Simulation summary

Lu-doped wurtzite AlN with Lu on 41.7% of cation sites, stress-free, one quasi-random Al28Lu20N48 cell
functional: DFT-LDA
remark: not checked against measurements
lattice parameter a: 3.345 Å
unit-cell parameter c: 5.071 Å

W in Im-3m, No. 229, migration of the F interstitial
functional: r²SCAN+rVV10 + harmonic transition-state theory on rescaled r²SCAN geometries and vibrations
remark: not checked against measurements; most of the impurity would be trapped at vacancies, so a measured diffusivity would be lower
log₁₀ D (D in m²/s) at 100 °C: -11.6
log₁₀ D (D in m²/s) at 400 °C: -9.6
log₁₀ D (D in m²/s) at 800 °C: -8.6
activation energy for diffusion from the Arrhenius slope at 400 °C: 0.34 eV
log10 D$_0$ (D$_0$ in m²/s, T = 400 °C): -7.0